When Mn2Sc3In2Ti4N8 in P-3m1 is calculated with DFT-r2SCAN, the largest site-resolved magnetic moment is 3.42 μB, the magnetization is 0.00 T, the Fermi-level spin polarization magnitude is 0.00 % and the FM stabilisation energy against the most favourable competing order is -31 meV per magnetic atom. When ordered Sc9Co4Ga2Ge0.5Si0.5 in P4/mmm is calculated with DFT-r2SCAN (remark: the magnetic order is undecided), the largest site-resolved magnetic moment is 1.42 μB, the magnetization is 0.00 T, the Fermi-level spin polarization magnitude is 0.00 % and the FM stabilisation energy against the most favourable competing order is -2 meV per magnetic atom. We ran DFT-r2SCAN on Tl4Sr8Nb11ReO40 in P4 and found that its largest site-resolved magnetic moment is 0.15 μB, its magnetization is 0.00 T, its Fermi-level spin polarization magnitude is 46 % and its FM stabilisation energy against the most favourable competing order is 23 meV per magnetic atom. We ran r2SCAN+U on Mg24CrV5O30 in C2/m and found that its largest site-resolved magnetic moment is 3.11 μB, its magnetization is 0.00 T and its FM stabilisation energy against the most favourable competing order is -39 meV per magnetic atom.